Calculated properties

Calculations on an O atom (bonded to 2 Ga and 1 Zn; 3.43 Å from the defect) at an O vacancy (charge +2; the missing O was bonded to 2 Ga and 1 Zn; nearest metals Ga at 1.8 Å, Zn at 2.3 Å, Ga at 2.4 Å, Ga at 3.1 Å and Ga at 3.1 Å) in non-crystalline Ga-Zn oxide of metal composition Ga:Zn = 2:1 with HSE06 on r2SCAN geometries (remark: such values missed their lab check; a learned potential made the glass) yield a quadrupole coupling C_Q of ¹⁷O of 5.26 MHz.
Calculations on a Ga atom (bonded to 4 O at 1.79 to 1.95 Å) in amorphous 1:2:1 indium-gallium-zinc oxide (sample 6, generated by quenching, no defect introduced) with r2SCAN with semicore states (remark: such values missed their lab check; a learned potential made the glass) yield a quadrupole coupling C_Q of ⁷¹Ga of -26.5 MHz.
With r2SCAN, we obtain for an O atom (bonded to 3 Ga; 3.13 Å from the defect) at interstitial H (charge -1; as H on metal; nearest metals Ga at 1.6 Å, Ga at 1.9 Å, Ga at 2.6 Å, Ga at 2.9 Å and Ga at 3.0 Å) in non-crystalline In-Ga oxide of metal composition In:Ga = 1:5 (remark: not checked against measurements; a learned potential made the glass; usually not the lowest form at this charge; without the cell's charged background, about 0.2 eV higher per unit of positive charge; with the core hole its sign may differ) an initial-state O 1s binding-energy shift (relative to its element's mean in the defect-free film) of 0.53 eV and an initial-state O 1s binding-energy shift (relative to the same atom without the defect) of -0.10 eV.
With RPBE, we obtain for diffusion of the Ir self-interstitial along the coincidence interface of IrAl(110) with Ta-terminated WC-type TaN(0001) (9:16 lattice match, 5.9° rotation, strains of -0.4% and -4.2% in TaN) (remark: the same calculation in r2SCAN missed its lab check; an idealized interface; a path might leave an antisite behind; may depend on the cell's width) a migration barrier in the easiest direction minus the bulk's, plus the segregation energy of -2.05 eV.
With BEEF-vdW on rescaled rev-vdW-DF2 geometries, we obtain for a single Ir-for-Ni substitution 5.0 Å under the mixed Ni–Si termination of NiSi(010) (c > a > b cell setting) (remark: the same calculation in rev-vdW-DF2 missed its lab check on pure metals) a substitution energy (Ir taken from solid Ir, Ni returned to ferromagnetic solid Ni) of -0.35 eV.
Calculations on the Hf-C pair (HfAl–CN) in aluminum nitride (charge -1, spin 1/2, about Cs symmetry, nucleus: Al with 1 C at 1.90 Å and 3 N at 1.90 to 1.91 Å, 3.22 Å from the atom with the most spin) with DD-PBE0 on HSE06 geometries (remark: the isotropic part lacks core polarization) yield an isotropic ²⁷Al hyperfine coupling a of 28.3 MHz and an axial ²⁷Al hyperfine coupling b (A∥ = a + 2b) of 0.87 MHz.
With PW6B95-D3(BJ)//ωB97X-D3(BJ), we obtain for the reactant complex of the gas-phase ligand exchange ZrH3Cl + BH3 → ZrH4 + BH2Cl (singlet) (remark: not checked against measurements) an enthalpy at 298 K relative to the separated reactants of -255.3 kJ/mol.
Calculations on a Ga vacancy with added 3 H near the interface of Al2O3 on GaN(0001) (3.4 Å into the GaN from interface 1, the Ga face, (0001), of GaN against Al2O3) with HSE06 (remark: one site in one model; includes a wider rearrangement of the stack; not checked against measurements) yield a binding energy (positive if bound) relative to 3 free H atoms (charge 0 before and after) of 14.44 eV and a binding energy (positive if bound) relative to 3 free H atoms (Fermi level at the CBM of GaN) of 9.79 eV.